First-principles data

CuAg4 [Immm] / PBEsol / volume: 16 Å³/atom
NiCo2Ge2 [Pmma], Co-site Au (10-fold site), substitution level 1/12 / PBEsol / substitution energy: 1.5 eV